First-principles data

CdP2O6N2H6 (P-3) by r²SCAN+D4 => net magnetization 0.00 μB/atom
trigonal CsHf11Bi3 (P-3m1) by r²SCAN+rVV10 => net magnetization 0.00 μB/atom